We ran r2SCAN on Ni3ZnGa3 [Ia-3d] and found that its quadrupole coupling size (Zn) is 25.9 MHz, its highest NQR line (Zn) is 7.76 MHz, its field gradient Vzz (Ga) is 8.03 ×10²¹ V/m², its field gradient's asymmetry (Ga) is 0.51, its quadrupole coupling size (Ga) is 33.2 MHz and its highest NQR line (Ga) is 17.3 MHz. When Cs2KUS4 [P2/m] is calculated with HSE06, the theoretical band gap is 2.2 eV. When monoclinic K$_{2}$CmF$_{7}$ [No. 15] is calculated with r2SCAN, the other spins edge below the valence band top is 0.21 eV and the other spins edge above the conduction band bottom is 2.71 eV. We ran r2SCAN on hexagonal Co$_{3}$Pd [No. 194] (remark: metallic, and in good metals electrons carry most of the heat) and found that its electronic thermal conductivity by Wiedemann Franz at 300 K (PBEsol) is 260 W/(m K), its bulk over shear modulus is 2.60, its longitudinal sound speed is 5.59 km/s, its transverse sound speed is 2.82 km/s, its mean sound speed is 3.16 km/s, its Debye temperature is 412 K and its minimum lattice thermal conductivity is 1.2 W/(m K).